Computed values

DFT-r2SCAN gives In8RhLa2 (P4/mmm) a shear modulus of 37.0 GPa, a Young's modulus of 93.4 GPa, a Poisson ratio of 0.26, a density of 7.78 g/cm³, a hydrostatic bulk modulus of 65.1 GPa and a universal anisotropy index of 0.01. r2SCAN+rVV10 gives Ba6Sb2AsN (P21/c) a gap slope with pressure of -23.4 meV/GPa, a calculated gap slope with log volume of 0.77 eV, a calculated least direct gap slope with log volume of 0.77 eV and a hydrostatic bulk modulus of 33.0 GPa. DFT-r2SCAN gives ScNbSb (I4/mmm) a field gradient Vzz (Sc) of -2.58 ×10²¹ V/m², a field gradient's asymmetry (Sc) of 0.00, a quadrupole coupling size (Sc) of 13.7 MHz, a highest NQR line (Sc) of 2.94 MHz, a field gradient Vzz (Nb) of -8.51 ×10²¹ V/m² and a field gradient's asymmetry (Nb) of 0.20. r2SCAN+U predicts that TlNiAlF6 (P312) has an electron mass (in the ab plane) of 7.4 m_e and an electron mass (along c) of 6.5 m_e.